DFT results

formula	symmetry	method	CBM effective mass [m0]
Al$_{7}$P$_{2}$Sb$_{5}$	R3m, No. 160	r²SCAN	0.18
zinc indium gallium oxide Zn$_{2}$InGa$_{3}$O$_{8}$	R-3m, No. 166	PBEsol	0.22